* rhombohedral indium gallium zinc oxide (InGaZnO4) (R3m, #160), nitrogen substituting for oxygen (next to 1 Ga and 3 Zn), site fraction 1/16: PBE total spin moment per cell 0.999 μ_B, maximum local spin moment 0.371 μ_B
* cubic trisilicon tetranitride, neutral vacant nitrogen site, 28-atom supercell: r2SCAN (remark: doubtful) total spin moment per cell 0.500 μ_B, maximum local spin moment 0.103 μ_B
* perovskite potassium magnesium trifluoride (Pm-3m, #221), neutral interstitial lithium, 40-atom supercell: r2SCAN+rVV10 (remark: doubtful) total spin moment per cell 0.407 μ_B, maximum local spin moment 0.005 μ_B
* tetragonal ordered Rb0.5K0.5Br0.5I0.5 (P4/mmm, #123), neutral vacant bromine site, 32-atom supercell: PBE0 total spin moment per cell 1 μ_B, maximum local spin moment 0.007 μ_B